DFT results

N in place of one Si atom in the top plane of the Si-terminated C49-TiSi2(021) surface, axes a < c < b, N relaxes off the site
functional: RPBE on rescaled rev-vdW-DF2 geometries
remark: the same calculation in rev-vdW-DF2 missed its lab check on pure metals; the real surface would probably be partly covered by its own adatoms
substitution energy E_sub with NH3 gas minus 3/2 H2 as the N reservoir and solid Si as the Si reservoir: 0.44 eV
E_seg (vs. equivalent site 5.4 Å deep, negative when this site is preferred): -2.20 eV

F incorporated at one Ru lattice site in the surface plane of RuAl(110) with mixed Al–Ru termination, F relaxes off the site
functional: BEEF-vdW on rescaled rev-vdW-DF2 geometries
remark: the same calculation in rev-vdW-DF2 missed its lab check on pure metals
E_f(F_Ru) vs. HF(g) − 0.5 H2(g) and solid Ru: -0.69 eV
E_seg (vs. equivalent site 4.2 Å deep, negative when this site is preferred): -3.28 eV

Hf in place of one Si atom in the top plane of the Ru/Si-terminated CsCl-type RuSi(110) surface
functional: RPBE on rescaled rev-vdW-DF2 geometries
remark: the same calculation in rev-vdW-DF2 missed its lab check on pure metals
formation energy of substitutional Hf on the Si site (referenced to the elemental solids): -0.58 eV
E_seg (vs. equivalent site 4.2 Å deep, negative when this site is preferred): -0.30 eV

one W dopant at a first-layer Pt lattice site of the Pt(111) slab
functional: rev-vdW-DF2
remark: this method missed its lab check on pure metals
formation energy of substitutional W on the Pt site (referenced to the elemental solids): -0.84 eV

O in place of one Si atom in the top plane of the Si-terminated MnP-type RhSi(011) surface, b < a < c setting, O relaxes off-site
functional: RPBE on rescaled rev-vdW-DF2 geometries
remark: the same calculation in rev-vdW-DF2 missed its lab check on pure metals
substitutional formation energy E_f (μ_O from gaseous H2O minus H2, μ_Si from bulk solid Si): 2.48 eV
E_seg (vs. equivalent site 4.2 Å deep, negative when this site is preferred): -1.62 eV

Cu substituting for one Mo atom at a depth of 1.1 Å in Si-terminated tetragonal MoSi2(112)
functional: RPBE on rescaled rev-vdW-DF2 geometries
remark: the same calculation in rev-vdW-DF2 missed its lab check on pure metals; metastable, as a structure with a displaced host atom lies lower
formation energy of substitutional Cu on the Mo site (referenced to the elemental solids): 2.34 eV
E_seg (vs. equivalent site 5.0 Å deep, negative when this site is preferred): -0.49 eV

Ni/Si-terminated NiSi(111) with one Si atom 4.9 Å below the surface replaced by Pd, indices refer to a cell with b < a < c
functional: r2SCAN+rVV10 on rescaled rev-vdW-DF2 geometries
remark: the same calculation in rev-vdW-DF2 missed its lab check on pure metals
formation energy of substitutional Pd on the Si site (referenced to the elemental solids): 1.45 eV

P in place of one W atom in the top plane of the W(110) surface
functional: BEEF-vdW on rescaled rev-vdW-DF2 geometries
remark: the same calculation in rev-vdW-DF2 missed its lab check on pure metals
substitution energy E_sub with PH3 gas minus 3/2 H2 as the P reservoir and solid W as the W reservoir: -1.31 eV
E_seg (vs. equivalent site 4.4 Å deep, negative when this site is preferred): -2.51 eV

substitutional Ag on the Nb site in amorphous NbN, averaged over the different sites
functional: r²SCAN
remark: not checked against measurements; a learned potential made the glass
substitutional defect formation energy (bulk Ag and bulk Nb reservoirs): 3.38 eV

Ni substituting for one Cu atom at a depth of 2.1 Å in Cu(111)
functional: BEEF-vdW on rescaled rev-vdW-DF2 geometries
remark: the same calculation in rev-vdW-DF2 missed its lab check on pure metals
energy change on replacing one Cu with Ni (solid Cu and ferromagnetic solid Ni reservoirs): -0.01 eV
E_seg (vs. equivalent site 4.1 Å deep, negative when this site is preferred): 0.05 eV

Al/Co-terminated CoAl(110) with one Co atom 2.1 Å below the surface replaced by Si
functional: BEEF-vdW on rescaled rev-vdW-DF2 geometries
remark: the same calculation in rev-vdW-DF2 missed its lab check on pure metals; metastable, as a structure with a displaced host atom lies lower
incorporation energy of Si in place of Co with respect to crystalline Si and ferromagnetic crystalline Co: 1.28 eV
E_seg (vs. equivalent site 4.1 Å deep, negative when this site is preferred): -0.88 eV

Au on Ta's site in amorphous Ta75Si25, mean over sites
functional: RPBE on r2SCAN geometries
remark: not checked against measurements; a learned potential made the glass
substitutional defect formation energy (bulk Au and bulk Ta reservoirs): 0.44 eV

substitutional Hf atom in the topmost atomic layer of the stepped Mo(321) surface
functional: rev-vdW-DF2
remark: this method missed its lab check on pure metals
formation energy of substitutional Hf on the Mo site (referenced to the elemental solids): -0.99 eV
E_seg (vs. equivalent site 4.0 Å deep, negative when this site is preferred): -0.54 eV

Al/Ni-terminated NiAl(110) with one Ni atom 0.2 Å below the surface replaced by B
functional: rev-vdW-DF2
remark: this method missed its lab check on pure metals
B_Ni defect formation energy with chemical potentials from gas-phase BH3 minus 3/2 H2 for B and the ferromagnetic elemental solid for Ni: 1.11 eV
E_seg (vs. equivalent site 4.2 Å deep, negative when this site is preferred): -0.59 eV

substitutional Rh on the Ru site in amorphous Ru46W28N26, averaged over the different sites
functional: r²SCAN
remark: not checked against measurements; a learned potential made the glass; only 2 sites gave a value
substitutional defect formation energy (bulk Rh and bulk Ru reservoirs): -0.03 eV

Be on W's site in amorphous WN, mean over sites
functional: PBEsol on r2SCAN geometries
remark: not checked against measurements; a learned potential made the glass
substitutional defect formation energy (bulk Be and bulk W reservoirs): -0.13 eV